Task: estimate the r²SCAN+rVV10 shifted to the HSE06 gap result for C22H18O8Zn (C2).
Answer: refractive index in the long-wavelength limit 1.83, high-frequency dielectric constant 3.36, 589 nm refractive index 1.92, Δn(λ → ∞) 0.160, birefringence (λ = 589 nm) 0.198 and constringence 10

Q: What does r²SCAN give for BaPt2ZnAl (I-4m2)?
A: The NN Pt–Al separation is 2.56 Å, the NN Pt–Zn separation is 2.56 Å and the NN Ba–Pt separation is 3.37 Å.

Q: What does r²SCAN give for the Cu-Ag-Au compound CuAgAu2 (#123)?
A: The average QTAIM atomic volume of Cu is 11.9 Å³, the average QTAIM atomic volume of Ag is 15.2 Å³ and the average QTAIM atomic volume of Au is 18.5 Å³.

Q: What does r²SCAN+rVV10 give for AlSbO3 (#148)?
A: The hole effective mass m_h* in the (001) plane is 0.64 m₀ and the m_h* (∥ c) is 0.81 m₀.

Task: estimate the HSE result for the strontium cerium oxide Sr2CeO4 (#55).
Answer: calculated E_g (direct) 4.27 eV, calculated band gap including spin-orbit coupling 4.04 eV and calculated direct gap E_g,dir with spin-orbit coupling included 4.09 eV

Task: estimate the r²SCAN+U result for Li2FePuO6 (R3).
Answer: V_zz(Fe) -0.44 ×10²¹ V/m² and quadrupole asymmetry parameter for iron 0.00

Task: estimate the r²SCAN+rVV10 result for K6O2S (#12).
Answer: E_f -1.16 eV atom⁻¹

Task: estimate the r²SCAN result for the U-Ni-In compound UNi2In (#225).
Answer: E_f -0.17 eV atom⁻¹

Q: What does r²SCAN give for the Zr-Co-Rh compound Zr4Co3Rh (#166)?
A: The optical absorption per unit volume of a small spherical particle in water between 400 and 700 nm is 12 μm²/μm³ and the optical absorption per unit volume of a small spherical particle in water between 700 and 1350 nm is 6.9 μm²/μm³.

Task: estimate the r²SCAN result for the Au-Sn-Bi compound Au2Sn2Bi (#127).
Answer: Bi 6s orbital occupancy per atom 1.9, occupied Bi 6s band centre relative to E_F -10.84 eV, Bi 6p orbital occupancy per atom 3.1 and occupied Bi 6p band centre relative to E_F -3.16 eV

Q: What does r²SCAN+rVV10 give for La4GeTeS2 (P2/m)?
A: The NN La–S separation is 2.95 Å, the NN La–Ge separation is 3.05 Å and the NN La–Te separation is 3.17 Å.

Q: What does r²SCAN give for YTi2Pt9 (P4/mmm)?
A: The average QTAIM atomic volume of Y is 12.1 Å³, the average QTAIM atomic volume of Ti is 8.8 Å³ and the average QTAIM atomic volume of Pt is 17.7 Å³.